Calculations on Mo((CH3)3CN)2(N(CH3)2)2 adsorbed on Mo(110) precovered with 2.3 (CH3)3CN per nm² (1.75 nm² cell) with rev-vdW-DF2 yield a shortest bond from adsorbate Mo to surface Mo of 2.81 Å, a shortest bond from adsorbate N to surface Mo of 2.03 Å, a shortest bond from adsorbate C to surface Mo of 2.65 Å, a longest C-C bond length within the adsorbate of 1.54 Å, a longest Mo-N bond length within the adsorbate of 2.19 Å and a longest C-N bond length within the adsorbate of 1.49 Å.